Calculated properties

r2SCAN meta-GGA gives the (110) cubic Zr4Pd2N surface [Fd-3m] a CO adsorption energy (r2SCAN) of -3.30 eV.
r2SCAN meta-GGA predicts that the (001) tetragonal TiNb4C4 surface [I4/m] has a CO adsorption energy (r2SCAN) of -2.903 eV.